Q: What does vdW-DF-cx give for titanium nitride fluoride [Pmmn]?
A: The density is 3.78 g/cm³ and the energy above competing phases is 84 meV/atom.

Task: estimate the r2SCAN result for Ru5ZnSn4 [P4/mmm].
Answer: formation energy -0.06 eV per atom

Task: estimate the r2SCAN+rVV10 result for the stannite-type Cu2HgGeS4(102) surface.
Answer: surface energy 0.62 J/m²

Q: What does r2SCAN+rVV10 give for barium calcium phosphide (Ba2CaP2) [Ibam]?
A: The shear modulus is 16 GPa and the Young's modulus is 42 GPa.

Q: What does derived from a search for surface states (r2SCAN+rVV10) give for rock-salt CaTe [Fm-3m]?
A: The share of the crystal's semilocal gap that the face keeps is 100 %.

Task: estimate the r2SCAN result for the rock-salt yttrium arsenide(100) surface (remark: on (100), next to As and Y).
Answer: barrier to splitting adsorbed H2 in r2SCAN 1.92 eV, barrier to splitting gaseous H2 in r2SCAN 1.787 eV and transition-state energy for splitting H2 in r2SCAN 1.79 eV

Q: What does r2SCAN give for ordered ScTe0.2Se0.8 [Immm]?
A: The magnetic moment is 0.00 μB per atom.

Task: estimate the BEEF-vdW, on RPBE's structures result for a (010) slab of hafnium titanium nitride (HfTi3N) [Pmn21].
Answer: adsorption energy of H by BEEF-vdW -0.95 eV